First-principles data

compound & case & theory & remark & ²⁹Si isotropic hyperfine coupling constant [MHz] & anisotropic HF interaction constant b for ²⁹Si (defined by A∥ = a + 2b) [MHz] \\
\hline
c-silicon & S-vacancy complex (V$_{Si}$–S$_{Si}$), charge -1, spin 1/2, about Cs symmetry, nucleus: Si with 3 Si at 2.36 to 2.43 Å, with the most spin, mean of 2 alike & DFT-HSE06 & sensitive to the k-mesh; rough, as it's sensitive to the k-mesh; the isotropic part lacks core polarization & -517 & -20.0 \\